Simulation summary

tetragonal GdO4Sb (I41/a) by PBEsol (remark: doubtful: the cell is unstable against strain in DFT) => elastic constant C11 241.6 GPa, elastic constant C12 131.0 GPa, elastic constant C13 75.93 GPa, elastic constant C33 201.4 GPa, elastic constant C44 29.94 GPa
cubic AlNbNiTa (F-43m) by r2SCAN => E_f 0.05 eV per atom
trigonal AsGa6NP4 (P3m1), under 2.5 GPa pressure by r2SCAN => cell volume per atom 18.6 Å3/atom
rhombohedral CoFeNi3 (R3m), under 16 GPa pressure by BEEF-vdW => calculated electronic band gap 0.00 eV
triclinic C6H14AgN4O12 (P-1) by HSE06+D3(BJ) (remark: doubtful: it includes the strain energy of another functional's geometry) => E_f -0.79 eV per atom
monoclinic Fe7Pd3 (C2/m), FM ordering by HSE06 => total magnetic moment per atom 2.30 μB per atom
tetragonal O10Pb4Zr3 (I4/mmm) by PBEsol => cell volume per atom 14.7 Å3/atom
monoclinic Pb3Se5Sn3Te (C2/m) by r2SCAN => calculated electronic band gap 0.00 eV